We ran DFT-r2SCAN on Al2CTe (space group I-42d, no. 122) and found that its directional harmonic mean hole mass ⟨1/mh*⟩⁻¹ is 0.413 m0.
When VSi (vanadium silicide) (space group P2_13, no. 198) is calculated with SCAN, the computed energy gap is 0.0 eV.